Ti₂Pt₃Se₁₀ in P3̄m1, no. 164, +2.4% biaxial strain in the (0001) plane, other dimensions held / optB88-vdW (remark: doubtful) / D(E) averaged from about 0.4 eV below to about 0.4 eV above EF 0.312 states/eV per atom
Li₆LaYAs₄ in P2/m, no. 10 / DFT-PBE / volume per atom 18.4 Å³ per atom
GaAlPSb in Pmm2, no. 25 / PET-OMat-S+D3(BJ) (machine-learned potential) (remark: without LO-TO splitting) / highest Γ-point phonon frequency 404 cm^-1
Au₄InBi in R3, no. 146, -1.5% uniaxial strain along [0001] / DFT (LDA) / lowest Γ-point phonon frequency excluding acoustic modes (imaginary reported as negative) -28.65 cm^-1